First-principles data

## BaMg2Si2 (I4/mmm)
r2SCAN results
average atomic basin volume of barium from Bader analysis: 27.4 Å3
average atomic basin volume of magnesium from Bader analysis: 7.5 Å3
average atomic basin volume of silicon from Bader analysis: 38.5 Å3

## Sc₃Rh₂PdSn₃ (P6̄2m, #189)
r2SCAN results
average atomic basin volume of scandium from Bader analysis: 11.2 Å3
average atomic basin volume of rhodium from Bader analysis: 24.0 Å3
average atomic basin volume of palladium from Bader analysis: 20.3 Å3
average atomic basin volume of tin from Bader analysis: 22.5 Å3

## PdAu₄Zn₃ (I4/mmm, #139)
r2SCAN results
average atomic basin volume of palladium from Bader analysis: 16.3 Å3
average atomic basin volume of gold from Bader analysis: 18.9 Å3
average atomic basin volume of zinc from Bader analysis: 11.4 Å3

## Y5ZnSi2 (I4/mcm)
r2SCAN results
average atomic basin volume of yttrium from Bader analysis: 19.6 Å3
average atomic basin volume of zinc from Bader analysis: 40.9 Å3
average atomic basin volume of silicon from Bader analysis: 30.8 Å3

## Tb₃Ni₆Al₂ (Im3̄m, #229)
r2SCAN results
average atomic basin volume of terbium from Bader analysis: 18.4 Å3
average atomic basin volume of nickel from Bader analysis: 16.2 Å3
average atomic basin volume of aluminum from Bader analysis: 11.1 Å3

## AgIn4Bi (C2/m)
r2SCAN results
average atomic basin volume of silver from Bader analysis: 20.6 Å3
average atomic basin volume of indium from Bader analysis: 25.8 Å3
average atomic basin volume of bismuth from Bader analysis: 35.1 Å3

## Ca₂PdGe₃ (P6/mmm, #191)
r2SCAN results
average atomic basin volume of calcium from Bader analysis: 14.2 Å3
average atomic basin volume of palladium from Bader analysis: 26.4 Å3
average atomic basin volume of germanium from Bader analysis: 25.4 Å3

## Rb₁₂O₅F₂ (C2/m, #12)
r²SCAN+rVV10 results
average atomic basin volume of rubidium from Bader analysis: 27.5 Å3
average atomic basin volume of oxygen from Bader analysis: 23.0 Å3
average atomic basin volume of fluorine from Bader analysis: 16.7 Å3

## Sr₂AgUS₅ (Cmc2₁, #36)
r²SCAN+rVV10 results
average atomic basin volume of silver from Bader analysis: 20.2 Å3
average atomic basin volume of strontium from Bader analysis: 19.1 Å3
average atomic basin volume of uranium from Bader analysis: 18.5 Å3
average atomic basin volume of sulfur from Bader analysis: 28.2 Å3

## Cs₅GeP₃ (Pnma, #62)
r²SCAN+rVV10 results
average atomic basin volume of cesium from Bader analysis: 37.1 Å3
average atomic basin volume of germanium from Bader analysis: 20.6 Å3
average atomic basin volume of phosphorus from Bader analysis: 40.3 Å3

## Mg₂PdAu₂ (C2/m, #12)
r2SCAN results
average atomic basin volume of magnesium from Bader analysis: 5.6 Å3
average atomic basin volume of palladium from Bader analysis: 22.0 Å3
average atomic basin volume of gold from Bader analysis: 25.2 Å3

## Mg₂ScO₂(PO₄) (C2/c, #15)
r2SCAN results
average atomic basin volume of magnesium from Bader analysis: 5.1 Å3
average atomic basin volume of scandium from Bader analysis: 8.8 Å3
average atomic basin volume of phosphorus from Bader analysis: 2.7 Å3
average atomic basin volume of oxygen from Bader analysis: 15.4 Å3

## CaCoAs2O7 (P21/c)
r²SCAN+U results
average atomic basin volume of calcium from Bader analysis: 11.9 Å3
average atomic basin volume of cobalt from Bader analysis: 10.8 Å3
average atomic basin volume of arsenic from Bader analysis: 7.8 Å3
average atomic basin volume of oxygen from Bader analysis: 15.1 Å3

## C₁₆H₁₃NO₇Zn (P1̄, #2)
r²SCAN+rVV10 results
average atomic basin volume of nitrogen from Bader analysis: 11.6 Å3
average atomic basin volume of hydrogen from Bader analysis: 4.7 Å3
average atomic basin volume of zinc from Bader analysis: 10.7 Å3
average atomic basin volume of carbon from Bader analysis: 9.1 Å3
average atomic basin volume of oxygen from Bader analysis: 17.1 Å3

## ZnIn₅Ga (C2/c, #15)
r2SCAN results
average atomic basin volume of zinc from Bader analysis: 19.0 Å3
average atomic basin volume of indium from Bader analysis: 25.5 Å3
average atomic basin volume of gallium from Bader analysis: 21.6 Å3

## SrAu₂SiSe₄ (I222, #23)
r²SCAN+rVV10 results
average atomic basin volume of strontium from Bader analysis: 21.1 Å3
average atomic basin volume of gold from Bader analysis: 27.0 Å3
average atomic basin volume of silicon from Bader analysis: 8.7 Å3
average atomic basin volume of selenium from Bader analysis: 30.9 Å3